Simulation summary

amorphous SiO<sub>2</sub> on single-layer MoS<sub>2</sub>, Mo atom (bonded to 1 F at 2.20 Å and 5 S at 2.37 to 2.39 Å; bonded to the added F; 3.1 Å into the monolayer MoS2 from the other interface) at an S vacancy with added 2 F (charge 0; 0.8 Å into the monolayer MoS2 from the interface) in a stack; PBEsol ΔSCF on HSE06+D3(BJ) geometries (remark: atoms' shifts narrowly missed their lab check; one small model of the interface); Mo 3d core-level binding energy shift, referenced to the mean line inside monolayer MoS<sub>2</sub> without the defect 0.37 eV; initial-state part of the Mo 3d shift (relative to the mean line inside the monolayer MoS2 without the defect) 0.44 eV; final-state (screening) part of the Mo 3d shift (relative to the mean line inside the monolayer MoS2 without the defect) -0.07 eV
2H-tungsten(IV) selenide (P6<sub>3</sub>/mmc, hexagonal), pair made of Mo incorporated on the W sublattice and P incorporated on the Se sublattice, 2H polytype, at the measured lattice, charge -1, atom: Mo with 1 P at 2.44 Å and 5 Se at 2.52 to 2.53 Å, part of the defect; r2SCAN ΔSCF (remark: such values missed their lab check, which had only other elements); Mo 3d BE shift referenced to the molybdenum-on-tungsten defect with charge 0 -0.58 eV; Mo 3d BE shift due to initial-state effects, relative to the Mo-on-W defect at q = 0 -0.61 eV; final-state screening term in ΔE<sub>B</sub>(Mo 3d) relative to Mo_W(q = 0) 0.03 eV
amorphous HfO2 on monolayer MoS2, Mo atom (bonded to 5 S at 2.36 to 2.39 Å; 2.4 Å from the defect's centre; 3.0 Å into the monolayer MoS2 from the other interface) at an S vacancy (charge 0; 1.5 Å into the monolayer MoS2 from the interface) in a stack; PBEsol ΔSCF on HSE06+D3(BJ) geometries (remark: atoms' shifts narrowly missed their lab check; one small model of the interface); Mo 3d core-level binding energy shift, referenced to the mean line inside monolayer MoS<sub>2</sub> without the defect -0.15 eV; initial-state part of the Mo 3d shift (relative to the mean line inside the monolayer MoS2 without the defect) -0.06 eV; final-state (screening) part of the Mo 3d shift (relative to the mean line inside the monolayer MoS2 without the defect) -0.09 eV